Simulation summary

## L12 TiAl3, (111) slab, d_slab = 6.8 Å
DFT-HSE06 results
remark: doubtful: it includes the strain energy of another functional's geometry
specific surface energy: 1.11 J m-2

## tetragonal ordered Hf0.5Zr0.5Ga in #119, (001) slab, d_slab = 10.1 Å
DFT-PBEsol results
specific surface energy: 1.66 J m-2

## tetragonal Al1 Co1 Fe4 in #123, (101) slab, d_slab = 10.7 Å
DFT-PBEsol results
specific surface energy: 2.66 J m-2

## Ti4Pd in I4/mmm, (001) surface, 8.5 Å film
MS-PBEl results
remark: doubtful: it includes the strain energy of another functional's geometry
specific surface energy: 1.63 J m-2

## monoclinic Cu1 In1 Se3 Sr1 in #11, (010) slab, d_slab = 4.0 Å
DFT-r2SCAN results
specific surface energy: 0.34 J m-2

## tetragonal Ga1 Ir4 Sc5 in #123, (110) slab, d_slab = 6.8 Å
SG4 results
remark: doubtful: it includes the strain energy of another functional's geometry
specific surface energy: 1.87 J m-2

## tetragonal Al4 Cu1 Mo1 in #123, (101) slab, d_slab = 10.1 Å
vdW-DF3-opt1 results
remark: doubtful: it includes the strain energy of another functional's geometry
specific surface energy: 1.47 J m-2

## orthorhombic Al2 In1 Sb3 in #44, (010) slab, d_slab = 6.7 Å
TPSS results
remark: doubtful: it includes the strain energy of another functional's geometry
specific surface energy: 0.55 J m-2